PET-OMat-S (machine-learned potential) run on zinc blende InBi finished: average κL at room temperature = 5.184 W/(m K), directionally averaged lattice thermal conductivity at room temperature without isotope scattering = 5.186 W/(m K) [expt.: InBi (P4/nmm): thermal conductivity = 0.011 W/(cm K)]
HSE06 run on LiAgGa2S4 (I-42m), -1.2% biaxial strain in the (001) plane finished: average volume per atom = 20.5 Å^3/atom
optPBE-vdW run on vanadium rhodium antimonide (VRhSb) (#216) finished: electronic density of states near the Fermi level (within about 0.2 eV) = 0.969 states/eV per atom, average electron speed at the Fermi level = 1.430 10⁵ m/s, spin polarisation near the Fermi level = 99.92 %, largest on-site spin moment = 1.131 μB
r²SCAN+rVV10 run on Ti3Mo2Si2C7 (#160), (0001)-plane biaxial strain: -2.25%, cell clamped out of plane finished: strain energy = 18.07 meV/atom, direction-averaged in-plane stress σip (positive for tension) = -11.03 GPa
BEEF-vdW run on Al2Ge (P-3m1) finished: electronic density of states near the Fermi level (within about 0.2 eV) = 0.370 states/eV per atom, average electron speed at the Fermi level = 10.68 10⁵ m/s
HSE06 run on ScTiPd4Al2 intermetallic (#123) (remark: without LO-TO splitting) finished: highest-frequency Γ mode without LO–TO splitting = 297 cm-1
HSE06 run on titanium silicide (Ti5Si) (#65) finished: electronic density of states near the Fermi level (within about 0.4 eV) = 0.689 states/eV per atom
r2SCAN run on MnSiAl (P42/mmc) finished: electronic density of states near the Fermi level (within about 0.2 eV) = 0.447 states/eV per atom, spin polarisation near the Fermi level = 12.39 %, largest on-site spin moment = 1.961 μB
r2SCAN run on LuBiO3 (R-3) finished: calculated bandgap = 2.99 eV
PBEsol run on VAu intermetallic (#129) (remark: doubtful) finished: average electron speed at the Fermi level = 2.361 10⁵ m/s
PBEsol run on ScCo3Al4 intermetallic (#229) finished: enthalpy of formation = -0.24 eV atom⁻¹
r2SCAN run on Be2Zn5S5Te2 (#160) finished: enthalpy of formation = -0.79 eV atom⁻¹
PET-OMat-S (machine-learned potential) run on Ga3AlN3As (P3m1), +2.4% shear strain between [1-100] and [11-20] finished: lowest zone-centre optic mode frequency (negative when imaginary) = 65.62 cm-1
HSE06+D3(BJ) run on ordered As2Te2Se0.5S0.5 (#10) finished: effective mass of electrons = 0.10 m_e
PBEsol run on titanium tantalum aluminum carbide (Ti3Ta3Al2C4) (#164) finished: average volume per atom = 12.8 Å^3/atom
r²SCAN+rVV10 run on 2H-MoTe2 (#194), pressure: 2 GPa finished: calculated bandgap = 0.72 eV [expt.: MoTe2 (P63/mmc) at ambient pressure: band gap = 1.0 eV (single crystal, resistivity versus temperature)]
HSE06 run on TiCr5 intermetallic (#12) finished: average volume per atom = 11.8 Å^3/atom
r2SCAN run on Rb2VI3F (#71), lattice parameters set to K2VI3F values finished: lowest zone-centre optic mode frequency (negative when imaginary) = 30.68 cm-1
r²SCAN+SOC run on In2AlNAs2 (#119) finished: average volume per atom = 21.8 Å^3/atom
SCAN+rVV10 run on yttrium nickel phosphide (YNi2P2) (#164), lattice parameters set to ScNi2P2 values finished: calculated bandgap = 0.00 eV
HSE06 run on thallium tin zinc telluride (Tl2SnZn2Te4) (#12) finished: average volume per atom = 32.4 Å^3/atom
PBEsol+D3(BJ) run on potassium gold carbide (KAuC2) (#123) finished: enthalpy of formation = 0.37 eV atom⁻¹
PBEsol run on CsCuSe (Cmcm), +1.2% uniaxial strain along [100] finished: lowest zone-centre optic mode frequency (negative when imaginary) = 21.57 cm-1, mean clamped-ion dielectric constant = 4.576, polarization-averaged long-wavelength refractive index = 2.139
PET-OMat-S (machine-learned potential) run on CdBe4SSe4 (#119) finished: enthalpy of formation = -0.76 eV atom⁻¹